Calculated properties

Crystal	Space group	System	Theory	Remark	Result
cubic yttrium(III) oxide	#206	Ca-N pair (Ca$_{Y}$–N$_{O}$), charge -1, spin 1/2, on the Y site with 6 O at a mean 2.28 Å, about C1 symmetry, nucleus: O with 3 Y at 2.23 to 2.29 Å and 1 Ca at 2.31 Å, 3.03 Å from the atom with the most spin	HSE06	-	isotropic ¹⁷O hyperfine constant A$_{iso}$ -4.23 MHz; uniaxial hyperfine constant b of the oxygen-17 nucleus (A∥ = a + 2b) -2.80 MHz; ¹⁷O quadrupole coupling constant -0.40 MHz; electric field gradient asymmetry parameter 0.26; Voronoi spin population of the atom 0.015 electrons; site-projected net spin of s character (PAW sphere) 0.001 electrons
quartz (silicon dioxide)	#154	Ge-S pair (Ge$_{Si}$–S$_{O}$), charge +1, spin 1/2, about C1 symmetry, nucleus: O with 2 Si at 1.62 Å, 3.31 Å from the atom with the most spin	r²SCAN on HSE06 geometries	in a test radical the isotropic part was over 25% off the all-electron value	isotropic ¹⁷O hyperfine constant A$_{iso}$ -6.26 MHz; uniaxial hyperfine constant b of the oxygen-17 nucleus (A∥ = a + 2b) -2.53 MHz
baddeleyite-type hafnium dioxide	-	Y-Zr pair (Y$_{Hf}$–Zr$_{Hf}$), charge +1, spin 1, about C1 symmetry, nucleus: O with 3 Hf at 2.06 to 2.16 Å, 2.6 Å from the atom with the most spin	HSE06	-	isotropic ¹⁷O hyperfine constant A$_{iso}$ -8.06 MHz; uniaxial hyperfine constant b of the oxygen-17 nucleus (A∥ = a + 2b) -7.78 MHz; ¹⁷O quadrupole coupling constant -1.32 MHz; electric field gradient asymmetry parameter 0.75; Voronoi spin population of the atom 0.090 electrons; site-projected net spin of s character (PAW sphere) 0.003 electrons
rock-salt magnesia	-	Al-N pair (Al$_{Mg}$–N$_{O}$), charge +1, spin 1/2, about C2v symmetry, nucleus: O with 6 Mg at 2.10 to 2.14 Å, 2.93 Å from the atom with the most spin, mean of 2 alike	DD-PBE0 on HSE06 geometries	-	isotropic ¹⁷O hyperfine constant A$_{iso}$ -11.8 MHz; uniaxial hyperfine constant b of the oxygen-17 nucleus (A∥ = a + 2b) -7.02 MHz; ¹⁷O quadrupole coupling constant -0.73 MHz; Voronoi spin population of the atom 0.039 electrons
beta-gallia	#12	vanadium substitutional on Ga, charge +1, spin 1/2, on the Ga site with 6 O at a mean 2.00 Å, about Cs symmetry, nucleus: O with 1 V at 1.87 Å and 2 Ga at 1.89 Å, 1.87 Å from the atom with the most spin	PBEsol on HSE06 geometries	-	isotropic ¹⁷O hyperfine constant A$_{iso}$ 4.54 MHz; uniaxial hyperfine constant b of the oxygen-17 nucleus (A∥ = a + 2b) 2.13 MHz; ¹⁷O quadrupole coupling constant 4.38 MHz; Voronoi spin population of the atom -0.021 electrons
alpha-quartz GeO2	P3121	vacancy of Ge next to interstitial H, charge 0, spin 1/2, about C1 symmetry, nucleus: O with 2 Ge at 1.74 to 1.75 Å, 2.9 Å from the atom with the most spin	r²SCAN on HSE06 geometries	in a test radical the isotropic part was over 25% off the all-electron value	isotropic ¹⁷O hyperfine constant A$_{iso}$ -10.9 MHz; uniaxial hyperfine constant b of the oxygen-17 nucleus (A∥ = a + 2b) -3.59 MHz
tetragonal zirconium orthosilicate (ZrSiO$_4$)	#141	La-N pair (La$_{Zr}$–N$_{O}$), charge 0, spin 1, about Cs symmetry, nucleus: O with 1 Si at 1.63 Å and 2 Zr at 2.15 to 2.30 Å, 2.59 Å from the atom with the most spin, mean of 2 alike	DD-PBE0 on HSE06 geometries	the ground state is unsure	isotropic ¹⁷O hyperfine constant A$_{iso}$ -8.67 MHz; uniaxial hyperfine constant b of the oxygen-17 nucleus (A∥ = a + 2b) -5.96 MHz; ¹⁷O quadrupole coupling constant -2.42 MHz; Voronoi spin population of the atom 0.064 electrons
hexagonal La2O3	P-3m1	Fe on La's site, charge +1, spin 3, about Cs symmetry, nucleus: O with 1 Fe at 1.91 Å and 3 La at 2.50 to 2.62 Å, 1.91 Å from the atom with the most spin	DD-PBE0 on HSE06 geometries	-	isotropic ¹⁷O hyperfine constant A$_{iso}$ -7.63 MHz; uniaxial hyperfine constant b of the oxygen-17 nucleus (A∥ = a + 2b) -0.97 MHz; ¹⁷O quadrupole coupling constant -1.67 MHz; Voronoi spin population of the atom 0.187 electrons